Computed values

Compound, System, Theory, Remark, Common logarithm of the rate coefficient for the reverse process (per second) at 250 °C
pristine W(110), "reaction Hf(OiPr)4 → C12H27HfO4* + H* (by C-H scission; Hf(OiPr)4 = tetraisopropoxohafnium) at a full inhibitor layer of butanethiol (bound by BuSH → C4H9* + S* + ½ H2; 2.7 per nm²), less one molecule per cell,, 1.48 nm² supercell, gas pressure 10 Pa", transition-state theory on rev-vdW-DF2//r2SCAN+rVV10, "not checked against measurements; a higher saddle may lie on the way; an unconfirmed saddle; no path to this product was searched; the inhibitors move aside, over an unknown barrier; with estimated vibrations", 0.6
pristine Mo(110), "reaction Hf(NMe2)4 → C8H23HfN4* + H* (by C-H scission; Hf(NMe2)4 = tetrakis(dimethylamido)hafnium) at a full inhibitor layer of acetylacetone (enol) (bound by Hacac → C5H7O2* + ½ H2; 3.3 per nm²), 1.54 nm² supercell, gas pressure 10 Pa", transition-state theory on optB88-vdW//r2SCAN+rVV10, "not checked against measurements; a product has no bond to the surface, and might desorb; with estimated vibrations", 1.8